Calculated properties

α-Al2O3, Zr substituting for Al next to Si substituting for Al, charge +1, spin 1/2, about C1 symmetry, nucleus: Zr with 6 O at 1.99 to 2.19 Å, part of the defect and with the most spin
functional: DD-PBE0 on HSE06 geometries
remark: hardly checked against measurements for such a metal; this charge is never the stable one; much of the isotropic part may be the PAW potential's error; the isotropic part is numerically unsure by about 3 MHz; the orbital term is left out, and may be large; the isotropic part lacks core polarization
isotropic component of the ⁹¹Zr hyperfine tensor: 164 MHz

adsorbed Cl2 on θ-phase TaN(0001) with every next-layer N site taken by NH, molecularly adsorbed at 1.12 per nm²
functional: r2SCAN+rVV10
remark: an idealized termination; at best metastable, as a reacted form is lower in r2SCAN+rVV10
minimum H-bond length, surface N-H···Cl (H···acceptor distance): 2.41 Å
largest adsorption-induced change in Cl-Cl bond length: 0.231 Å

amorphous In-Zn-O with In:Zn = 5:1, O atom (bonded to 4 In; 2.89 Å from the defect) at an O vacancy (charge +2; the missing O was bonded to 3 In; nearest metals In at 2.2 Å, In at 2.4 Å, In at 2.7 Å, Zn at 2.9 Å and In at 3.4 Å)
functional: LAK on r2SCAN geometries
remark: such values missed their lab check; a learned potential made the glass
¹⁷O QCC (C_Q): 2.79 MHz

ZnSe, Pb substituting for Zn, minimum-energy configuration at every charge state
functional: r²SCAN
remark: not checked against measurements
principal value of the isotropic elastic dipole tensor, P, for q = 0 (positive = expansive): 10.8 eV

fluorinated wurtzite ZnO(10-10) with 11.9 F/nm², ligand transfer F* + Ga(NMe2)3 → NMe2* + GaF(NMe2)2, which hands NMe2 to a top Zn atom (originally bonded to 4 F and 1 O), 1.34 nm² surface cell
functional: transition-state theory on r2SCAN+rVV10
remark: this method missed its lab check on barriers; a higher saddle may lie on the way; its electronic state is in doubt; the path was followed in a higher electronic state; the products lie above the transition state; the surface is metastable, as it has a lower form
log10 of the rate constant (s⁻¹) from the adsorbed state at 150 °C: -5.1
log10 of the rate constant (s⁻¹) from the adsorbed state at 250 °C: -1.5
log10 of the rate constant (s⁻¹) from the adsorbed state at 350 °C: 0.9

interstitial C near the interface of nitrided SiO2 on the polar faces of 4H-SiC, 1.2 Å into the amorphous SiO2 from interface 1, the Si face, (0001), of 4H-SiC against nitrided SiO2, bonded to 1 C + 1 H at charge +2, bonded to 1 C + 1 H + 2 Si at charge -2
functional: HSE
remark: one site in one model; the defect moves or rebonds away from this site; this method missed its lab check
C-13 Fermi contact hyperfine constant A_iso of the most spin-polarized atom, charge state +1: 241.4 MHz

AlN, Mg substituting for Al next to Hf substituting for Al, minimum-energy configuration at every charge state
functional: DD-r2SCAN
remark: not checked against measurements
ΔV_rel (q = +1, EF = EV): 13.1 Å^3
relaxation volume (charge state +1, electron reservoir at the CBM): 20.1 Å^3
biaxial strain coefficient of the formation energy ((001) plane, tensile strain positive) in charge state +1, Fermi energy at the valence-band maximum: -287 meV/%
strain derivative of the defect formation energy for uniaxial stress along [100] (tensile strain positive), charge state +1, EF at the VBM, minimum over defect orientations: -103 meV/%
strain coefficient of the formation energy (tension positive) for uniaxial loading along [100] with free lateral relaxation, most positive over orientations, charge +1, Fermi level at EV: -101 meV/%

vacuum-separated Hf0.5Zr0.5O2 (111) slab containing 6 cation planes and constructed from the non-centrosymmetric orthorhombic structure (space group Pca2_1), c-axis polar, Hf and Zr planes alternating, (1×2) cell, 2 OH⁻ adsorbed at the positive polar face and 2 H⁺ at the negative polar face, 2 Y substituted for Hf and 1 O vacancy in each 91 Å² cell, dopants in the first cation layer of the positive polar face
functional: LDA on r2SCAN+rVV10 geometries
remark: not checked against measurements; includes a lasting rearrangement of the host
E_sol (from bixbyite Y2O3, releasing m-HfO2): -1.158 eV per Y

gaseous Ru(CO)3(py), name: tricarbonyl(pyridine)ruthenium
functional: G0W0@ωB97X-D3(BJ)//ωB97X-D3(BJ)
remark: not checked against measurements
IE of occupied level 19, numbered from the top with degenerate levels merged: 18.2 eV
IE of occupied level 20, numbered from the top with degenerate levels merged: 18.8 eV
IE of occupied level 21, numbered from the top with degenerate levels merged: 21.5 eV
IE of occupied level 22, numbered from the top with degenerate levels merged: 25.2 eV
IE of occupied level 23, numbered from the top with degenerate levels merged: 26.2 eV
IE of occupied level 24, numbered from the top with degenerate levels merged: 30.2 eV

Si(100)-(2×1) with one NH2 and one H coadsorbed on each dimer in a non-alternating arrangement along the row, F atom (in F4S, which has no bond to the surface; bonded to S; accepting an H bond from N; one of 2 alike) of reacted SF6 (split into F4S (with no bond to the surface) and 2 × F (on Si)), adsorption density 0.85 nm⁻²
functional: r2SCAN+rVV10
remark: other products may be lower
length of the F–S bond: 1.70 Å
H-to-acceptor distance in the hydrogen bond received from nitrogen: 2.14 Å
vertical distance above the highest heavy atom of the adsorbate-free surface: 2.1 Å

amorphous Ga-Zn-O with Ga:Zn = 1:1, Ga atom (bonded to 4 O; 3.79 Å from the defect) at an O vacancy holding two H (charge +2; as one H on metal and a hydroxyl; the missing O was bonded to 2 Ga and 1 Zn; nearest metals Ga at 1.9 Å, Ga at 1.9 Å, Ga at 3.5 Å, Zn at 3.8 Å and Ga at 3.8 Å)
functional: HSE06 on r2SCAN geometries
remark: such values missed their lab check; a learned potential made the glass; includes a lasting rearrangement of the glass
⁷¹Ga QCC (C_Q): -15.2 MHz

rutile GeO2 (P42/mnm), F on O's site next to a vacancy of O, charge 0, spin 1/2, about C2v symmetry, nucleus: O with 3 Ge at 1.85 to 1.87 Å, 1.87 Å from the atom with the most spin, mean of 2 alike
functional: HSE
¹⁷O isotropic hyperfine coupling constant: -56.5 MHz
electron–nuclear dipolar coupling constant T for ¹⁷O (A∥ = A_iso + 2T): -8.48 MHz
e²qQ/h for ¹⁷O: 7.42 MHz
η: 0.27
spin density integrated over the atom's Voronoi cell: 0.052 electrons
local s-channel spin population (PAW-sphere projection): 0.006 electrons

ordered Hf0.5Zr0.5O2 (Pc), H at an interstitial site next to W substituting for Hf, N↑ − N↓ equivalent to 2 μB at q = +1 and 1 μB at q = 0, higher-lying local minimum at q = 0
functional: HISS + one-dimensional multiphonon theory with HSE06 coupling
remark: near or past the s-wave limit, so it only shows fast capture; such values missed their lab check badly, and real capture can be far faster
direct multiphonon electron capture cross-section at 300 K, charge state +1: 1.6e-13 cm²

Hf0.5Zr0.5O2 in the antipolar orthorhombic phase, space group Pbca (No. 61), epitaxially strained to the (011) plane of the polar phase at 0% biaxial strain, in its own lowest-energy orientation, single Hf16Zr16O64 SQS
functional: r2SCAN+rVV10
average AIM (Bader) charge of Hf: 2.73 e
average AIM (Bader) charge of Zr: 2.69 e
average AIM (Bader) charge of O: -1.36 e

amorphous SiO2 with a surface OH density of 4.1 nm⁻², reaction O-H* + O-Pd(hfac)* → (O)2Pd* + Hhfac (later ligand exchange; following O-H* + Pd(hfac)2 → O-Pd(hfac)* + Hhfac; the grafted Pd is bonded to one O and one OH of the surface), 1.45 nm² supercell
functional: transition-state theory on HSE06-D3(BJ)//r2SCAN+rVV10
remark: r2SCAN+rVV10 missed its lab check on barriers; may be largely strain; one patch of a glass that a learned potential made; the products lie above the transition state
log10 k_forward in s⁻¹ out of the initial state at 100 °C: -5.8
log10 k_forward in s⁻¹ out of the initial state at 200 °C: -1.9
log10 k_forward in s⁻¹ out of the initial state at 300 °C: 0.7
log10 k_forward in s⁻¹ out of the initial state at 400 °C: 2.5

aqueous [VO2F(OH)]⁻/[VOF(OH)2(H2O)]⁻ couple (H2O, one H⁺ and one e⁻ consumed)
functional: ωB97M-V/SMD//B3LYP-D4 with 12 explicit outer waters
remark: the method's mean absolute error on like measurements is 0.19 V
standard electrode potential relative to the standard hydrogen electrode (SHE): 0.81 V